ZrSiC2 in P3m1 was studied in rSCAN (remark: doubtful), where its direction-averaged hole mass mh (harmonic mean) equals 0.796 m_e.

trigonal Al2BiLaO6 in P-3m1 was studied in SCAN, where its direction-averaged hole mass mh (harmonic mean) equals 1.970 m_e.

tetragonal MgGeO2 in P4mm was studied in rev-vdW-DF2, where its direction-averaged hole mass mh (harmonic mean) equals 1.691 m_e.

Within GLLB-SC, hexagonal Mg2PBr in P-6m2 (+3% shear strain between [1-100] and [11-20]) (remark: doubtful) is found to have a direction-averaged hole mass mh (harmonic mean) of 1.054 m_e.